Calculated properties

crystal & space group & functional & remark & mixing energy relative to Sc$_8$In and Hf$_8$In in the I4/mmm structure [meV/atom] \\
\hline
Hf$_3$Sc$_5$In & No. 44 & rev-vdW-DF2 & doubtful: it includes the strain energy of another functional's geometry & 20.07 \\